compound & symmetry & case & method & average outward displacement of the defect's nearest neighbors [Å] & largest host-atom relaxation distance [Å] \\
\hline
RuFeP4 & P2/m & neutral Ru vacancy, 24-atom cell & r²SCAN & -0.085 & 0.231 \\
Se₃Sn₂Te & Pm & neutral selenium antisite on the tellurium site, 24-atom cell & r²SCAN+D3(BJ) & -0.025 & 0.046 \\